Simulation summary

cleavage of the Y–O bond by HF in water for the YF2(H2O)-OY(OH)2(H2O) cluster model of Y2O3, 3 added explicit waters, c(etchant) = 1 mol/L, via initial addition of the new group to the metal by r2SCAN-D4/SMD//B3LYP-D4 (remark: this method missed its lab check; includes the metal's uptake of water; the metal may hold too few waters; forms with a further bridge, which can be much lower, were left out) => Gibbs energy of the intermediate relative to the separated reactants (with the bond whole and a new group other than water on the metal, 25 °C) -126.1 kJ/mol, Gibbs energy of the second transition state relative to the separated reactants (Y-O breaks, 25 °C) -95.0 kJ/mol, Gibbs energy of the product complex relative to the separated reactants (25 °C) -103.1 kJ/mol
hydroxylated monoclinic HfO2(001), with 7.6 bridging OH per nm², band of the rock of CH3 bonded to Si (the 3rd highest in wavenumber of 3 such; one mode per cell) at the reacting site after the step O-H* + SiMe3(NMe2) → O-SiMe3* + HNMe2, 1.1 nm² cell by DFT-PBEsol (remark: such values missed their lab check in r2SCAN+rVV10; the product may have lower forms) => harmonic wavenumber 642 cm-1
reaction Ru(EtCp)2* + O* → Ru(cyclo[C(CH2CH3)CCHCHCH])(EtCp)* + OH* on Ru(10-15) precovered with 5.9 O per nm², 1.69 nm² of surface per periodic cell by rev-vdW-DF2 (remark: this method missed its lab check on clean surfaces' barriers; the layer rearranges into a higher form than its reference, and a lower one may exist; an adsorbate's ring lies on the surface, and has nearly left its metal; an adsorbed state may be short-lived; the search may have missed a lower arrangement of the layer) => activation barrier from the separately adsorbed reactants 1.48 eV
Pd_2/4H-SiC(0001) with each topmost Si atom capped by one H, most stable isomer identified, with any surface reaction by r2SCAN+rVV10 (remark: this method missed its lab check; it reacts with the surface, and a lower structure may well be missing; this method wrongly makes the bulk metal magnetic) => energy per atom relative to the bulk metal 1.20 eV